According to rev-vdW-DF2, HCOOH* → CHOH* + O* on Ir(111) precovered with 11.6 F/nm² (slab cell with a surface area of 1.03 nm²) (remark: this method missed its lab check on clean surfaces' barriers) has an activation barrier from the adsorbed reactant of 1.78 eV, a reverse activation barrier from the separately adsorbed products of 1.42 eV and an energy of the transition state less that on the clean surface, both relative to the gas of -0.09 eV.
At the rev-vdW-DF2 level, CH3C(CH)NC adsorbed on Ni(111) (remark: this method missed its lab check) shows a formation energy (against CH4(g), NH3(g) and H2(g)) of 4.70 eV.
According to r2SCAN-D4/SMD//B3LYP-D4, the aqueous cleavage of the Zn-O bond of Zn(OH)(H2O)2-OGa(OH)2(H2O) (a cluster model of an oxide of In, Ga, Zn or Sn, such as IGZO or ITO) by H2O2 (keeping its O-O bond) (explicit solvation by 3 extra H2O, etchant conc. 1 M, alternate mechanism to the lowest found, via initial addition of the new ligand to the metal) (remark: this method missed its lab check; the metal has fewer neighbors than in many solids, so may react far more easily than its film; the metal may hold too few waters; ωB97M-V's barriers on metals are below measured ones; forms with a further bridge, which can be much lower, were left out) has a Gibbs energy barrier at 25 °C (largest rise from the reactants or any minimum reached first) of 16.1 kJ/mol.
At the PBE0-D3(BJ) level, the gas-phase reaction Se(NH2)2 → Se(NH2) + NH2 shows a Se-N distance to the leaving ligand in the reactant of 1.830 Å, a total Wiberg-Mayer bond order to the leaving ligand of 0.97, a relaxed force constant of the bond that breaks of 278 N/m, a Bader charge on the leaving ligand in the reactant of -0.38 e and an electronic dissociation energy to unrelaxed fragments of 254 kJ/mol.
According to rev-vdW-DF2//r2SCAN+rVV10, the reaction MoCl5 → MoCl4* + Cl* at a full inhibitor layer of 1-hexyne (bound by BuCCH → C6H9* + ½ H2; 5.4 per nm²) on clean (110) surface of tungsten (in-plane cell area 1.48 nm²) (remark: not checked against measurements) has a reaction energy (from the separated reactants to the adsorbed products) of 0.22 eV.
At the DFT (r2SCAN) level, tetragonal (P42/nmc) ZrO2 with Y on 6.25% of the cation sites, Ga on 6.25% of the cation sites and compensating vacancies on 3.12% of the O sites (stress-free, one quasi-random Zr28Y2Ga2O62 cell) (remark: the same calculation in r2SCAN+rVV10 missed its lab check) shows a mean static permittivity (at fixed strain) of 32.0, a lowest principal static permittivity (at fixed strain) of 28.7, a middle principal static permittivity (at fixed strain) of 30.5 and a highest principal static permittivity (at fixed strain) of 36.9.
At the ωB97X-D3(BJ) level, gaseous Mo(iPrCp)2⁺ (quartet, cation of: bis(isopropylcyclopentadienyl)molybdenum) shows a zero-point energy of 9.280 eV.
According to r2SCAN on r2SCAN+rVV10 geometries, a surface Si atom (bonded to 4 Ni and Si, and to Pt of the adsorbate; 0.2 Å above the adsorbate-free surface's top heavy atom) beside intact adsorbed Pt(MeCp)Me3 on pristine (010) facet of Pnma NiSi (smallest lattice constant b) (θ = 0.89 nm⁻²) (remark: the thin slab distorts; the surface is metastable, as it has a lower form; partly dissociated, with a bond stretched by over 18%; at best metastable, as a reacted form is lower) has a Bader charge of Si (ground state) of 0.35 e and a Bader charge of Si (with the core hole, counting its charge) of -0.45 e.
At the DFT (PBEsol) level, the bcc Mo(110) / C49 HfSi2(001) junction (listed from the bottom up, matched at 12:3 surface cells, strained by up to 2.9%, each crystal's close-packed rows turned from the last one's by 17°) (remark: the same calculation in r2SCAN missed its lab check; an idealized interface) shows a work of adhesion (between the lower Mo and the upper HfSi2) of 3.89 J/m².
According to RPBE, the jump of one host Al atom into a neighboring Al vacancy in Al6Re (Cmcm) (2.66 Å jump with fractional vector 0.35, 0, 0, from the 8e Al site to an equivalent one) (remark: not checked against measurements) has an energy barrier of 0.25 eV.
According to scalar-relativistic r2SCAN, an isolated neutral Al–Pt atom pair (lowest electronic state found, relative to the separated-atom limit) (remark: not checked against measurements) has an interaction energy (0.6 Å apart) of 812.8 eV, an interaction energy (0.7 Å apart) of 479.4 eV and an interaction energy (0.8 Å apart) of 294.2 eV.
At the DFT (r2SCAN) level, an In atom (bonded to 4 O; to 5 O without the defect; 2.16 Å from the defect) at an O vacancy holding two H (charge +2; as one H on metal and a hydroxyl; the missing O was bonded to 3 In and 1 Zn; nearest metals Zn at 2.1 Å, In at 2.1 Å, In at 2.2 Å, In at 2.7 Å and Zn at 2.8 Å) in amorphous In-Zn oxide (In:Zn = 1:3) (remark: not checked against measurements; a learned potential made the glass; without the cell's charged background, about 0.2 eV higher per unit of positive charge; with the core hole its sign may differ) shows an initial-state In 1s binding-energy shift (relative to its element's mean in the defect-free film) of 0.40 eV and an initial-state In 1s binding-energy shift (relative to the same atom without the defect) of 0.23 eV.